DFT results

Task: estimate the optB88-vdW result for ordered Ir₂Te₀.₇₅S₂.₂₅ (P1, No. 1) (remark: doubtful: it includes the strain energy of another functional's geometry).
Answer: energy of mixing from Ir2S3 and Ir2Te3 in the Pbcn structure 122.2 meV/atom

Q: What does r2SCAN-L give for ordered Ir₂Te₂.₂₅S₀.₇₅ (P1, No. 1) (remark: doubtful: it includes the strain energy of another functional's geometry)?
A: The energy of mixing from Ir2S3 and Ir2Te3 in the Pbcn structure is 84.53 meV/atom.